Calculated properties

compound	space group	system	method	result	measured
MgCdSe₂	Pmmn	on the lattice of PbMgSe2	HSE	reflectance at 589 nm 24.04 %; refractive index at 589 nm 2.870; refractive index at 193 nm 2.358; extinction coefficient at 193 nm 1.492	-
WV₃CN₂	Imm2	on the lattice of Nb3WCN2	r²SCAN	reflectance at 589 nm 63.05 %; refractive index at 589 nm 2.586; extinction coefficient at 589 nm 3.890; refractive index at 193 nm 1.609; extinction coefficient at 193 nm 2.057	-
Zn₄S₂SeTe	P4/mmm	-	GGA-PBEsol	reflectance at 589 nm 34.29 %; refractive index at 589 nm 3.771; extinction coefficient at 589 nm 0.440; refractive index at 193 nm 1.170; extinction coefficient at 193 nm 2.131	-
PdNbTa	P4/nmm	-	r²SCAN	reflectance at 589 nm 57.07 %; refractive index at 589 nm 3.839; extinction coefficient at 589 nm 3.515; refractive index at 193 nm 1.229; extinction coefficient at 193 nm 2.770	-
RuO2	P42/mnm	-	TPSS	reflectance at 589 nm 47.62 %; refractive index at 589 nm 0.594; extinction coefficient at 589 nm 1.412; refractive index at 193 nm 2.240; extinction coefficient at 193 nm 1.248	-
SnCr₇	Pm-3	-	GGA-PBEsol	reflectance at 589 nm 65.26 %; refractive index at 589 nm 3.767; refractive index at 193 nm 1.129; extinction coefficient at 193 nm 2.138	-
GaMo₄C₂P	P-6m2	-	GGA-PBEsol	reflectance at 589 nm 55.46 %; refractive index at 589 nm 2.834; extinction coefficient at 589 nm 3.279; refractive index at 193 nm 2.229; extinction coefficient at 193 nm 2.770	-
Ti4TaGe5	P4/mmm	-	DFT-LDA	reflectance at 589 nm 67.39 %; refractive index at 589 nm 2.521; extinction coefficient at 589 nm 4.304; extinction coefficient at 193 nm 2.963	-
Ba₃GeO₄	P4/mmm	-	r²SCAN	reflectance at 589 nm 19.21 %; refractive index at 589 nm 2.546; extinction coefficient at 589 nm 0.177; refractive index at 193 nm 1.526; extinction coefficient at 193 nm 1.111	-
Bi₂FeCaO₆	R3	-	LAK	reflectance at 589 nm 24.37 %; refractive index at 589 nm 2.872; extinction coefficient at 589 nm 0.445; refractive index at 193 nm 2.061; extinction coefficient at 193 nm 1.844	-
P	Pm-3m	-	r2SCAN+D3(BJ)	reflectance at 589 nm 84.98 %; refractive index at 589 nm 1.086; extinction coefficient at 589 nm 4.957; refractive index at 193 nm 1.894; extinction coefficient at 193 nm 2.451	P (yellow, I-43m): refractive index = 2.1442 (at 589 nm, 298 K)
Ga₂CoHf₆	P-62m	at 4 GPa	GGA-PBEsol	reflectance at 589 nm 51.45 %; refractive index at 589 nm 3.511; extinction coefficient at 589 nm 2.929; refractive index at 193 nm 1.633; extinction coefficient at 193 nm 2.183	-